DFT results

| Formula | Symmetry | Case | Method | Result |
|---|---|---|---|---|
| SrH12O6Cl2 | P321 | Te substituting for Cl, 1 in 4 | r²SCAN+D3(BJ) | substitution energy 3.58 eV |
| NbAu2 | P6/mmm | Co substituting for Au, 1 in 18 | TPSS | density of states within about 0.4 eV of the Fermi level 0.397 states/eV per atom |
| Ba3LaO4 | I4/mmm | (100) surface, 10.7 Å film | r²SCAN+D4 | work function 2.58 eV |
| CaZnOS | #186 | - | PBEsol | energy of formation -1.92 eV/atom |
| NbTi$_{5}$C$_{6}$ | #12 | - | HSE06 | calculated band gap 0.00 eV |
| Hg$_{5}$S$_{3}$Se$_{2}$ | #5 | - | PBEsol | shear modulus (Hill average) 15.11 GPa; Young's modulus (Hill average) 41.61 GPa; Poisson's ratio (Hill average) 0.377 |
| MnTe$_{2}$ | #164 | Fe$_{Mn}$, 1-in-9 replacement | rVV10 | substitution energy 0.61 eV |
| Ir$_{3}$ZnGa$_{2}$ | #123 | (110) face, 8.5 Å slab | r2SCAN | mean distance to the nearest neighbour 2.551 Å; distance between the film's outermost nuclei 6.741 Å; shortest distance between two atoms 2.500 Å |